Crystal & Space group & Case & Method & Result & expt. \\
\hline
CsPt$_{3}$IrTe$_{2}$S$_{6}$ & P$\bar{3}$m1 & - & r2SCAN+rVV10 & weighted surface energy of the Wulff shape 0.42 J m-2; proportion of the equilibrium particle surface occupied by the dominant facet type 61 %; equilibrium crystal shape (ECS) flatness 3.44; elongation of the Wulff polyhedron 1; sphericity of the Wulff shape 0.72; E$_{f}$ of a 5 nm nanoparticle -0.463 eV/atom & - \\
Hf$_{4}$ZnC$_{3}$Bi & P2$_{1}$/m & - & r2SCAN & weighted surface energy of the Wulff shape 0.93 J m-2; proportion of the equilibrium particle surface occupied by the dominant facet type 66 %; equilibrium crystal shape (ECS) flatness 3.52; elongation of the Wulff polyhedron 1.21; sphericity of the Wulff shape 0.66; E$_{f}$ of a 5 nm nanoparticle -0.669 eV/atom & - \\
CsCl-type RuSi & Pm-3m & - & r2SCAN & weighted surface energy of the Wulff shape 1.71 J m-2; equilibrium crystal shape (ECS) flatness 1; elongation of the Wulff polyhedron 1; sphericity of the Wulff shape 0.93; E$_{f}$ of a 5 nm nanoparticle -0.479 eV/atom & - \\
TlGaSe$_{2}$ & I4/mcm & - & r2SCAN+rVV10 & weighted surface energy of the Wulff shape 0.37 J m-2; proportion of the equilibrium particle surface occupied by the dominant facet type 41 %; equilibrium crystal shape (ECS) flatness 1; elongation of the Wulff polyhedron 1.9; sphericity of the Wulff shape 0.90; E$_{f}$ of a 5 nm nanoparticle -0.596 eV/atom & - \\
ilmenite-type LiTaO$_{3}$ & - & - & r2SCAN & weighted surface energy of the Wulff shape 0.58 J m-2; proportion of the equilibrium particle surface occupied by the dominant facet type 41 %; equilibrium crystal shape (ECS) flatness 3.04; elongation of the Wulff polyhedron 1; sphericity of the Wulff shape 0.74; E$_{f}$ of a 5 nm nanoparticle -2.835 eV/atom & - \\
BeSnAs$_{2}$ & P$\bar{4}$m2 & face: (0 0 1) & r2SCAN & weighted surface energy of the Wulff shape 0.82 J m-2; equilibrium crystal shape (ECS) flatness 1.12; elongation of the Wulff polyhedron 1; sphericity of the Wulff shape 0.94; E$_{f}$ of a 5 nm nanoparticle -0.094 eV/atom; {001} Wulff area fraction 12 % & - \\
Cu$_{3}$Si & Pmmn & - & r2SCAN & weighted surface energy of the Wulff shape 1.32 J m-2; equilibrium crystal shape (ECS) flatness 1.03; elongation of the Wulff polyhedron 1.08; sphericity of the Wulff shape 0.94; E$_{f}$ of a 5 nm nanoparticle 0.058 eV/atom & - \\
antipolar orthorhombic ZrO$_{2}$ & - & - & r2SCAN & weighted surface energy of the Wulff shape 1.29 J m-2; proportion of the equilibrium particle surface occupied by the dominant facet type 89 %; equilibrium crystal shape (ECS) flatness 1; elongation of the Wulff polyhedron 1.02; sphericity of the Wulff shape 0.88; E$_{f}$ of a 5 nm nanoparticle -3.603 eV/atom & ZrO2 (monoclinic, P21/c): mean surface energy 2.9 J/m² (surface enthalpy, hydrated surface, averaged over facets, calorimetry on nanoparticles) \\
Rh2InH2 & I4/mmm & face: (0 0 1) & r2SCAN+rVV10 & weighted surface energy of the Wulff shape 1.37 J m-2; equilibrium crystal shape (ECS) flatness 1.11; elongation of the Wulff polyhedron 1; sphericity of the Wulff shape 0.91; E$_{f}$ of a 5 nm nanoparticle -0.106 eV/atom; {001} Wulff area fraction 0.0 % & - \\
La$_{5}$Si$_{4}$ & P4$_{1}$2$_{1}$2 & - & PBEsol & weighted surface energy of the Wulff shape 1.02 J m-2; proportion of the equilibrium particle surface occupied by the dominant facet type 31 %; equilibrium crystal shape (ECS) flatness 1.02; elongation of the Wulff polyhedron 1; sphericity of the Wulff shape 0.97; E$_{f}$ of a 5 nm nanoparticle -0.484 eV/atom & - \\
ScTaC$_{2}$ & R$\bar{3}$m & - & r2SCAN & weighted surface energy of the Wulff shape 1.62 J m-2; proportion of the equilibrium particle surface occupied by the dominant facet type 100 %; equilibrium crystal shape (ECS) flatness 1; elongation of the Wulff polyhedron 1.02; sphericity of the Wulff shape 0.81; E$_{f}$ of a 5 nm nanoparticle -0.653 eV/atom & - \\
TiSiS & P4/nmm & - & r2SCAN+rVV10 & weighted surface energy of the Wulff shape 1.04 J m-2; proportion of the equilibrium particle surface occupied by the dominant facet type 49 %; equilibrium crystal shape (ECS) flatness 2.29; elongation of the Wulff polyhedron 1; sphericity of the Wulff shape 0.81; E$_{f}$ of a 5 nm nanoparticle -0.967 eV/atom & - \\
La2WO6 & P212121 & - & r2SCAN+U & weighted surface energy of the Wulff shape 0.74 J m-2; proportion of the equilibrium particle surface occupied by the dominant facet type 60 %; equilibrium crystal shape (ECS) flatness 1.13; elongation of the Wulff polyhedron 1.08; sphericity of the Wulff shape 0.86; E$_{f}$ of a 5 nm nanoparticle -3.154 eV/atom & - \\
LiTaMo$_{3}$S$_{8}$ & P6$_{3}$/mmc & face: (0 0 1) & r2SCAN & weighted surface energy of the Wulff shape 0.43 J m-2; equilibrium crystal shape (ECS) flatness 6.13; elongation of the Wulff polyhedron 1; E$_{f}$ of a 5 nm nanoparticle -1.038 eV/atom & - \\
Cs$_{3}$Ga$_{13}$As$_{10}$ & R$\bar{3}$ & - & r2SCAN+rVV10 & weighted surface energy of the Wulff shape 0.69 J m-2; proportion of the equilibrium particle surface occupied by the dominant facet type 29 %; equilibrium crystal shape (ECS) flatness 1.01; elongation of the Wulff polyhedron 1; sphericity of the Wulff shape 0.96; E$_{f}$ of a 5 nm nanoparticle -0.280 eV/atom & - \\
LiSn$_{2}$As$_{2}$ & R$\bar{3}$m & - & r2SCAN+rVV10 & weighted surface energy of the Wulff shape 0.65 J m-2; proportion of the equilibrium particle surface occupied by the dominant facet type 35 %; equilibrium crystal shape (ECS) flatness 1.17; elongation of the Wulff polyhedron 1; sphericity of the Wulff shape 0.95; E$_{f}$ of a 5 nm nanoparticle -0.187 eV/atom & - \\
CsCr$_{6}$Te$_{8}$ & P$\bar{3}$ & - & r2SCAN & weighted surface energy of the Wulff shape 0.34 J m-2; proportion of the equilibrium particle surface occupied by the dominant facet type 31 %; equilibrium crystal shape (ECS) flatness 1; elongation of the Wulff polyhedron 1.09; sphericity of the Wulff shape 0.94; E$_{f}$ of a 5 nm nanoparticle -0.453 eV/atom & - \\
Hf$_{9}$TiSnO$_{21}$ & P$\bar{1}$ & - & r2SCAN & weighted surface energy of the Wulff shape 0.60 J m-2; proportion of the equilibrium particle surface occupied by the dominant facet type 68 %; equilibrium crystal shape (ECS) flatness 4.33; elongation of the Wulff polyhedron 1.07; sphericity of the Wulff shape 0.62; E$_{f}$ of a 5 nm nanoparticle -3.493 eV/atom & - \\
NaTa$_{9}$Bi$_{2}$ & P4/mmm & - & r2SCAN & weighted surface energy of the Wulff shape 0.70 J m-2; proportion of the equilibrium particle surface occupied by the dominant facet type 70 %; equilibrium crystal shape (ECS) flatness 4.49; elongation of the Wulff polyhedron 1; E$_{f}$ of a 5 nm nanoparticle 0.142 eV/atom & - \\